Calculated properties

compound & space group & case & method & remark & result \\
\hline
corundum (Al₂O₃) & - & Re-on-Al substitution, charge +1, spin 3/2, about C3 symmetry, nucleus: O with 3 Al at 1.86 to 2.01 Å and 1 Re at 1.98 Å, 1.98 Å from the atom with the most spin, mean of 3 alike & r2SCAN on HSE06 geometries & the sign means little, as η is near 1 & ¹⁷O NQCC 2.68 MHz \\
HfZrO4 & Pc & La on Hf's site next to Ta on Hf's site, polar orthorhombic phase, Hf and Zr in alternate (001) planes, charge -1, spin 1/2, about C1 symmetry, nucleus: O with 1 Ta at 2.09 Å, 2 Zr at 2.13 to 2.26 Å and 1 Hf at 2.27 Å, 2.09 Å from the atom with the most spin & r2SCAN on HSE06 geometries & - & ¹⁷O NQCC -1.68 MHz; net unpaired spin inside the atomic Voronoi polyhedron 0.023 electrons \\
baddeleyite-type HfO₂ & - & complex of a C-on-O substitution and interstitial Li, charge 0, spin 1/2, on the O site with 4 Hf at a mean 2.20 Å, about C1 symmetry, nucleus: O with 3 Hf at 2.04 to 2.15 Å, 2.9 Å from the atom with the most spin & PBEsol on HSE06 geometries & the sign means little, as η is near 1 & ¹⁷O NQCC -0.52 MHz \\
zircon-type ZrSiO₄ & - & complex of interstitial H and interstitial H, charge +1, spin 1/2, about C1 symmetry, nucleus: O with 1 Si at 1.61 Å and 2 Zr at 2.16 to 2.21 Å, 2.16 Å from the atom with the most spin & PBEsol on HSE06 geometries & this charge is never the stable one; the sign means little, as η is near 1 & ¹⁷O NQCC -2.51 MHz \\
monoclinic ZrO2 & P21/c & Ga on Zr's site next to interstitial F, charge -1, spin 1/2, about C1 symmetry, nucleus: O with 1 O at 2.07 Å and 3 Zr at 2.22 to 2.27 Å, part of the defect and with the most spin & r2SCAN on HSE06 geometries & this charge is never the stable one & ¹⁷O NQCC -8.67 MHz; net unpaired spin inside the atomic Voronoi polyhedron 0.596 electrons \\
zircon-type HfSiO₄ & - & complex of a La-on-Hf substitution and an O monovacancy, charge 0, spin 1/2, about Cs symmetry, nucleus: O with 1 Si at 1.64 Å and 2 Hf at 2.11 to 2.32 Å, 3.29 Å from the atom with the most spin, mean of 2 alike & r2SCAN on HSE06 geometries & this charge is never the stable one; the sign means little, as η is near 1 & ¹⁷O NQCC -2.83 MHz \\
monoclinic Ga₂O₃ & - & complex of a Zn-on-Ga substitution and an O monovacancy, charge 0, spin 1/2, on the O site with 3 Ga at a mean 1.91 Å and the Ga site with 6 O at a mean 2.00 Å, about C1 symmetry, nucleus: O with 3 Ga at 1.84 to 1.95 Å, 1.84 Å from the atom with the most spin & r2SCAN on HSE06 geometries & this charge is never the stable one & ¹⁷O NQCC 6.58 MHz; net unpaired spin inside the atomic Voronoi polyhedron 0.059 electrons \\
B4 ZnO & - & complex of an Ag-on-Zn substitution and a N-on-O substitution, charge +2, spin 1, about Cs symmetry, nucleus: O with 4 Zn at 1.90 to 2.01 Å, 2.86 Å from the atom with the most spin, mean of 2 alike & r2SCAN on HSE06 geometries & - & ¹⁷O NQCC -1.45 MHz; net unpaired spin inside the atomic Voronoi polyhedron 0.022 electrons \\
α-quartz SiO₂ & - & complex of a Mg-on-Si substitution and interstitial Li, charge 0, spin 1/2, about C1 symmetry, nucleus: O with 2 Si at 1.59 to 1.63 Å, 2.53 Å from the atom with the most spin & r2SCAN on HSE06 geometries & - & ¹⁷O NQCC -4.84 MHz; net unpaired spin inside the atomic Voronoi polyhedron 0.051 electrons \\
hexagonal La₂O₃ & No. 164 & complex of an Y-on-La substitution and an O monovacancy, charge +1, spin 1/2, on the O site with 6 La at a mean 2.73 Å, about Cs symmetry, nucleus: O with 1 Y at 2.26 Å and 3 La at 2.37 to 2.50 Å, 3.65 Å from the atom with the most spin, mean of 2 alike & r2SCAN on HSE06 geometries & - & ¹⁷O NQCC -0.81 MHz; net unpaired spin inside the atomic Voronoi polyhedron 0.044 electrons \\
cubic Y₂O₃ & - & complex of a Hf-on-Y substitution and interstitial H, charge -1, spin 1/2, on the Y site with 6 O at a mean 2.28 Å, about C1 symmetry, nucleus: O with 4 Y at 2.21 to 2.30 Å, 2.25 Å from the atom with the most spin & r2SCAN on HSE06 geometries & the sign means little, as η is near 1 & ¹⁷O NQCC -0.95 MHz \\
rutile SnO₂ & - & Ru-on-Sn substitution, charge 0, spin 1, about D2h symmetry, nucleus: O with 1 Ru at 2.01 Å and 2 Sn at 2.07 Å, 2.01 Å from the atom with the most spin, mean of 4 alike & r2SCAN on HSE06 geometries & - & ¹⁷O NQCC 5.75 MHz; net unpaired spin inside the atomic Voronoi polyhedron 0.067 electrons \\